Simulation summary

An Ag(Ga) center in InGaZnO4 (space group P2/m) (Ga and Zn ordered in rows, charge +1, spin 1/2, about Cs symmetry, nucleus: Ga with 5 O at 1.89 to 2.14 Å, 2.14 Å from the atom with the most spin) was studied in r²SCAN on HSE06 geometries (remark: the isotropic part lacks core polarization; in a test radical the isotropic part was over 25% off the all-electron value), where its isotropic ⁶⁹Ga hyperfine coupling a equals -42.0 MHz and its axial ⁶⁹Ga hyperfine coupling b (A∥ = a + 2b) equals -0.61 MHz. The etch step (*O)3Si(OSi(CH3)3) + HCl(g) → (*O)2SiCl(OSi(CH3)3) + *OH (HCl breaking the Si-O back bond) on a-SiO2 with 2.1 OSiMe3/nm² and 2.1 OH/nm² (Si site with initial Si-O bond lengths of 1.59, 1.61, 1.65 and 1.65 Å, cleavage of the 1.65 Å bond, 1.45 nm² surface cell) was studied in HSE06-D3(BJ)//r²SCAN+rVV10 (remark: r2SCAN+rVV10 missed its lab check on barriers; one patch of a glass that a learned potential made; one site of one small amorphous model), where its activation barrier (from the adsorbed state) equals 1.62 eV, its transition-state energy (relative to the separated reactants) equals 1.26 eV and its reverse barrier equals 2.20 eV. Within LDA, the rutile modification of TiO2 ((101) film at +0.5% biaxial strain, space group P21/c, the ideal rutile cell's axes, single domain at 0 K and fixed strain) (remark: the same calculation in r2SCAN+rVV10 missed its lab check; undoped rutile TiO2 comes out much too soft) is found to have a mean static permittivity of 299, a static permittivity normal to the film of 333, a static permittivity along a of 231, a static permittivity along b of 239 and a static permittivity along c of 429. Within r²SCAN, a Ru(Al) center in wurtzite AlN (space group P6_3mc) (spin magnetic moments of 1 and 0 μB in charge states +2 and +1, respectively) (remark: such values missed their lab check) is found to have an emission width at 0 K (electron capture at charge +2) of 0.51 eV. Within GGA-PBEsol, B3-type GaN with Yb at 8.33% cation-site occupancy (σ = 0, single SQS configuration, Ga44Yb4N48) (remark: not checked against measurements) is found to have an energy relative to the wurtzite phase of 21.5 meV per formula unit. The reaction HfCl4 → HfCl3* + Cl* at a full inhibitor layer of 2,2,6,6-tetramethyl-3,5-heptanedione (enol) (bound by Hthd + OH* → C11H19O2* + H2O; 1.7 per nm²) on OH-terminated amorphous HfO2 (6.7 OH nm⁻²) (1.19 nm² supercell, gas pressure 10 Pa) was studied in transition-state theory on optB88-vdW//r²SCAN+rVV10 (remark: not checked against measurements; from a constrained structure, not a true saddle; in the adsorbed product the ligand only bridges to the surface; one patch of a glass that a learned potential made; the product can fall back, so it assumes a further step that takes 1 s; the top may be a constrained point on the way into the layer; with estimated vibrations), where its log10 of the net rate per site in s⁻¹, ignoring competing reactions (150 °C) equals -11.5, its log10 of the net rate per site in s⁻¹, ignoring competing reactions (250 °C) equals -9.5 and its log10 of the net rate per site in s⁻¹, ignoring competing reactions (350 °C) equals -8.1. An unsupported (100) film with a thickness of 1.23 nm, made of Ag (space group Fm-3m) (at 300 K, for charge transport in the [011] direction in a slab of 6 atomic planes) was studied in r²SCAN (remark: not checked against measurements), where its ballistic conductance per width (Fermi level shifted by -0.2 eV) equals 13.6 G₀/nm, its ballistic conductance per width (Fermi level shifted by -0.1 eV) equals 13.5 G₀/nm, its ballistic conductance per width (Fermi level shifted by +0.1 eV) equals 13.6 G₀/nm and its ballistic conductance per width (Fermi level shifted by +0.2 eV) equals 14.2 G₀/nm. RuB2 (space group Pmmn) (r2SCAN cell and atomic positions, with b > c > a) was studied in GGA-PBEsol, where its ballistic conductance per area (across the (111) plane) equals 0.373 ×10¹⁵ S/m².